Calculated properties

| crystal | space group | theory | volume-normalised absorption cross-section of a small spherical particle in water over 400–700 nm [μm²/μm³] | volume-normalised absorption cross-section of a small spherical particle in water over 700–1350 nm [μm²/μm³] |
|---|---|---|---|---|
| ZrRhPdAu | Pmmm | r2SCAN | 6.5 | 1.6 |
| Sc3AuN | Imma | r2SCAN | 16 | 7.5 |
| Mo2Rh3Ir3 | Amm2 | r2SCAN | 5.6 | 2.8 |
| Pt4Sn12Bi | Im-3 | r2SCAN | 14 | 2.8 |
| Nb3GeC2 | P6_3/mmc | r2SCAN | 17 | 4.4 |
| ZrPt12In3 | P4/mmm | r2SCAN | 11 | 3.4 |
| La2Ir4AlSn3 | P-4m2 | r2SCAN | 17 | 6.2 |
| TaNb2MoCo2 | Fmm2 | r2SCAN | 9.9 | 3.2 |
| Ca6RhAu2 | P-62m | r2SCAN | 36 | 5.9 |
| Zr2Nb2Pd | I4/mmm | r2SCAN | 13 | 3.8 |
| BaPd5As3 | Cmcm | r2SCAN | 22 | 5.9 |
| HfCuAu | I4mm | r2SCAN | 13 | 5.0 |
| La6SiAs2Te3 | C2/m | r2SCAN+rVV10 | 10 | 9.2 |
| Ti5Ru6In | Immm | r2SCAN | 6.9 | 2.0 |
| AgAu3Sn | Cmcm | r2SCAN | 16 | 3.1 |
| Ni5Zn4Al | P4/mmm | r2SCAN | 26 | 5.6 |